Formula & Case & Theory & Remark & Result \\
\hline
reaction of [NbOCl(OH)3(H2O)]⁻ with Cl⁻ and H⁺ in water to give [NbOCl2(OH)2(H2O)]⁻ and H2O & - & ωB97M-V/SMD//B3LYP-D4 with 12 explicit outer waters & not checked against measurements, and ωB97M-V/SMD's mean absolute error on binding constants is 1.8 log units & decimal logarithm of the equilibrium constant K at 25 °C -1.8; Δ$_r$G° at 25 °C 10.3 kJ/mol \\
conversion of adsorbed CH$_2$CHCH and adsorbed oxygen into adsorbed CHCHCH and adsorbed OH on Rh(211) & - & harmonic transition-state theory on optB88-vdW//rev-vdW-DF2 & the same calculation in rev-vdW-DF2 missed its lab check on barriers & log10 k$_{fwd}$ (s⁻¹ per site, unit coverages) at 200 °C 1.5; log10 k$_{fwd}$ (s⁻¹ per site, unit coverages) at 300 °C 3.5; log10 k$_{fwd}$ (s⁻¹ per site, unit coverages) at 400 °C 4.9; base-10 logarithm of the per-site reverse rate constant in s⁻¹ at 300 °C and unit coverages 0.5 \\
amorphous indium gallium zinc oxide with an atomic ratio of In:Ga:Zn = 2:1:2 & Zn atom (neighbours O at 1.92, 1.94 and 1.96 Å; H at 1.72 Å; nearest metal Zn at 2.87 Å; 1.72 Å from the defect) at an O vacancy holding one H (charge +1; as H on metal; the missing O was bonded to 2 In and 2 Zn; nearest metals Zn at 1.8 Å, Zn at 1.9 Å, In at 2.2 Å, In at 2.6 Å and Ga at 3.4 Å) & r²SCAN ΔSCF & not checked against measurements; a learned potential made the glass; without the cell's charged background, about 0.2 eV higher per unit of positive charge & Zn 2p chemical shift in binding energy, referenced to the average of all Zn sites in the defect-free film 0.40 eV \\
adsorbate-free Mo(110) & surface Mo atom (bonded to H and 10 Mo, and to S of the adsorbate; 0.1 Å above the adsorbate-free surface's top heavy atom) beside the adsorbed product of the step EtSH → SEt* + H* (EtSH dissociates at a bond to H), areal coverage of 0.89 per square nanometer & RPBE ΔSCF on r²SCAN+rVV10 geometries & its lab check passed, but had no case like this; the product may have lower forms & Mo 3d5/2 binding energy (referenced to the Fermi level, calibrated to one measured line) 227.81 eV; molybdenum 3d5/2 core-electron binding energy shift (ΔCEBE) from the same level in the substrate -0.09 eV \\
gaseous InMe(dmae)⁺ & singlet, cation of: (2-dimethylaminoethoxo)(methyl)indium & ωB97X-D3(BJ) & - & q$_{Hirshfeld}$(In) 0.81 e; charge on the methyl ligand from Hirshfeld population analysis 0.01 e; Hirshfeld charge on the 2-dimethylaminoethoxo ligand 0.19 e \\
conversion of adsorbed CH$_3$C(CH)CHC(CH)CH$_3$ and adsorbed oxygen into adsorbed CH$_3$C(C)CHC(CH)CH$_3$ and adsorbed OH on Ru(10$\bar{1}$5) & - & RPBE//rev-vdW-DF2 & - & E$_a$ relative to separately adsorbed reactants 1.15 eV \\
carbon–copper neutral-atom pair in isolation & lowest-lying state found, measured from the free-atom dissociation limit & scalar-relativistic PBE0 & not checked against measurements & pair potential V(r) at r = 0.4 Å 703.1 eV; pair potential V(r) at r = 0.45 Å 507.5 eV; pair potential V(r) at r = 0.5 Å 362.4 eV; pair potential V(r) at r = 0.6 Å 187.3 eV; pair potential V(r) at r = 0.7 Å 101.7 eV; pair potential V(r) at r = 0.8 Å 57.95 eV \\
cleavage of adsorbed CH$_3$C into CH$_3$* and C* at the PtSi(011) surface terminated by Si atoms (Miller indices for b < a < c) & - & rev-vdW-DF2 & not checked against measurements; the surface itself rearranges & reaction energy for separately adsorbed reactants and products 0.38 eV \\